DFT results

We ran DFT-r2SCAN on a LiZrSe2(0001) slab [P63/mmc, no. 194] and found that its ionization potential is 2.55 eV.

We ran DFT-r2SCAN on a Mg2CdAs2(112) slab [I41/acd, no. 142] and found that its ionization potential is 4.32 eV.

When a P2O5(011) slab [Pnma, no. 62] is calculated with DFT-r2SCAN, the ionization potential is 9.92 eV.

When the (100) surface of AgCdSbSe4 [I-4] is calculated with r²SCAN+rVV10, the ionization potential is 5.50 eV.

We ran DFT-r2SCAN on the (001) surface of SrLa2O4 [Pnma] and found that its ionization potential is 5.32 eV.

We ran DFT-r2SCAN on a Zn3Si2O7(103) slab [P21, no. 4] and found that its ionization potential is 7.27 eV.

When a Bi2SeS2(100) slab [Pnma, no. 62] is calculated with r²SCAN+rVV10, the ionization potential is 5.71 eV.

When the (1-11) surface of HgTi2O5 [P-1] is calculated with DFT-r2SCAN, the ionization potential is 7.62 eV.